DFT results

slab model of the orthorhombic Pca21 ZrO<sub>2</sub> (011) surface (free-standing, 8 cation layers), polar axis along c, 3 O per surface replaced by 2 F each, per 38 Å² cell | r2SCAN+rVV10 (remark: not checked against measurements) | d_7,8 (cation layers numbered from the P+ surface) 1.710 Å